Calculated properties

We ran AM05 on ZrTiGe2 (space group Amm2) ((001) in-plane biaxial strain of +1%) and found that its average DOS within approximately ±0.2 eV of the Fermi level is 0.450 states/eV per atom.
We ran r²SCAN+rVV10 on TaAsCl (space group R3m) (at 1 GPa) and found that its average DOS within approximately ±0.2 eV of the Fermi level is 0.436 states/eV per atom.
We ran LDA (VWN) on ZrTi2N3 (space group I4/mmm) (+2% biaxial strain in the (001) plane) and found that its average DOS within approximately ±0.2 eV of the Fermi level is 0.400 states/eV per atom.
We ran PBEsol on copper (space group Fm-3m) and found that its average DOS within approximately ±0.2 eV of the Fermi level is 0.297 states/eV per atom, its average v_F is 10.96 10⁵ m/s, its free-carrier plasma energy averaged over all directions is 9.106 eV and its orientation-averaged ρλ product is 6.541 10⁻¹⁶ Ω m². In the lab, it shows a plasma energy of 8.88 eV (Drude fit to measured dielectric function).
When Hf2Zr3In (space group P-6m2) is calculated with PBEsol, the average DOS within approximately ±0.2 eV of the Fermi level is 0.876 states/eV per atom.
We ran PBEsol on rock-salt gallium(III) phosphide and found that its average DOS within approximately ±0.2 eV of the Fermi level is 0.530 states/eV per atom and its average v_F is 8.337 10⁵ m/s.
When SnZrS2Se2 (space group P2/m) is calculated with rev-vdW-DF2, the average DOS within approximately ±0.2 eV of the Fermi level is 0.237 states/eV per atom.
When B2 CoAl (space group Pm-3m) is calculated with PBEsol, the average DOS within approximately ±0.2 eV of the Fermi level is 0.418 states/eV per atom, the average v_F is 3.177 10⁵ m/s and the maximum atom-resolved spin moment is 0.000 μB.
When PbSiAs2 (space group R3m) is calculated with PBE+D3(BJ), the average DOS within approximately ±0.2 eV of the Fermi level is 0.154 states/eV per atom and the average v_F is 3.715 10⁵ m/s.
We ran r²SCAN+D3(BJ) on TiVCSi (space group R3m) (on the lattice of ZrVCSi) and found that its average DOS within approximately ±0.2 eV of the Fermi level is 0.890 states/eV per atom and its average v_F is 2.693 10⁵ m/s.
When Ag3In4Bi (space group Pm) is calculated with PBE+D3(BJ), the average DOS within approximately ±0.2 eV of the Fermi level is 0.362 states/eV per atom.
We ran PBEsol on ZrTiSiGe (space group Pmm2) (uniaxially strained by +3% along [100]) and found that its average DOS within approximately ±0.2 eV of the Fermi level is 0.546 states/eV per atom, its average v_F is 3.682 10⁵ m/s, its strain energy E_s is 6.594 meV/atom and its uniaxial normal stress (compression negative) is 4.049 GPa.
When IrPtGeSi (space group Pmn2_1) is calculated with LDA, the average DOS within approximately ±0.2 eV of the Fermi level is 0.143 states/eV per atom.
When L1₂-ordered Pt3Ag ((110) in-plane biaxial strain of +0.5%) is calculated with LDA, the average DOS within approximately ±0.2 eV of the Fermi level is 0.857 states/eV per atom, the strain energy E_s is 0.837 meV/atom and the half-trace of the in-plane stress tensor (compression negative) is 1.875 GPa.
We ran PBEsol on AuCu3-type LuGa3 and found that its average DOS within approximately ±0.2 eV of the Fermi level is 0.384 states/eV per atom.
We ran PBE on In4PBi3 (space group Amm2) and found that its average DOS within approximately ±0.2 eV of the Fermi level is 0.432 states/eV per atom.
When AuAg2Sn3 (space group Fmm2) (uniaxially strained by -1% along [100]) is calculated with PBE+D3(BJ), the average DOS within approximately ±0.2 eV of the Fermi level is 0.349 states/eV per atom, the strain energy E_s is 0.641 meV/atom and the uniaxial normal stress (compression negative) is -0.920 GPa.
We ran PBE on NiAs-type molybdenum mononitride (uniaxially strained by +3% along [11-20]) and found that its average DOS within approximately ±0.2 eV of the Fermi level is 0.476 states/eV per atom, its average v_F is 6.761 10⁵ m/s, its strain energy E_s is 12.04 meV/atom and its uniaxial normal stress (compression negative) is 12.62 GPa.
We ran LDA on Os2Se3Te (space group P3m1) and found that its average DOS within approximately ±0.2 eV of the Fermi level is 0.777 states/eV per atom.
When Pt2PdNiGe4 (space group Pm) (at 3 GPa) is calculated with PBE, the average DOS within approximately ±0.2 eV of the Fermi level is 0.299 states/eV per atom.
We ran PBE on CrB-type calcium monosilicide and found that its average DOS within approximately ±0.2 eV of the Fermi level is 0.453 states/eV per atom and its average v_F is 3.740 10⁵ m/s.
When TiTaC2 (space group C2/m) (uniaxially strained by +1.5% along [001]) is calculated with TPSS, the average DOS within approximately ±0.2 eV of the Fermi level is 0.291 states/eV per atom.
When TaMo2N3 (space group P-3m1) (at 6 GPa) is calculated with PBE, the average DOS within approximately ±0.2 eV of the Fermi level is 0.557 states/eV per atom.
We ran PBEsol on ruthenium metal (space group Fm-3m) and found that its average DOS within approximately ±0.2 eV of the Fermi level is 1.036 states/eV per atom and its average v_F is 6.999 10⁵ m/s.